LDA gives W2NbSi6 [C222, no. 21] (ε_[100] = +3%, uniaxial) an electronic DOS in a window of about ±0.2 eV centered on the Fermi energy of 0.252 states/eV per atom.

PBEsol predicts that MoB [I4_1/amd, no. 141] (under uniaxial strain of +2% in the [110] direction, other dimensions fixed) has an electronic DOS in a window of about ±0.2 eV centered on the Fermi energy of 0.345 states/eV per atom, a strain energy Es of 7.722 meV atom⁻¹ and a σ_uniaxial (tensile > 0) of 11.98 GPa.

LDA predicts that CoPtMo2 [P3m1, no. 156] has an electronic DOS in a window of about ±0.2 eV centered on the Fermi energy of 1.056 states/eV per atom, an average Fermi velocity of 3.221 10⁵ m/s, a spin polarization P close to the Fermi level of -6.04 % and a maximum local spin moment of 0.843 μ_B.

PBEsol gives Sn4Pd [Ccce, no. 68] (remark: doubtful) an electronic DOS in a window of about ±0.2 eV centered on the Fermi energy of 0.329 states/eV per atom.

r²SCAN predicts that PbSn2Si [R3m, no. 160] has an electronic DOS in a window of about ±0.2 eV centered on the Fermi energy of 0.089 states/eV per atom.

PBE gives Bi2CuNi3 [P-6m2, no. 187] (same cell size and shape as Ni3CuIn2) an electronic DOS in a window of about ±0.2 eV centered on the Fermi energy of 0.567 states/eV per atom.

LDA (VWN) predicts that Nb2WC3 [P-3m1, no. 164] has an electronic DOS in a window of about ±0.2 eV centered on the Fermi energy of 0.413 states/eV per atom.

r2SCAN+rVV10 predicts that MoReS2Se2 [P-6m2] has an electronic DOS in a window of about ±0.2 eV centered on the Fermi energy of 0.381 states/eV per atom.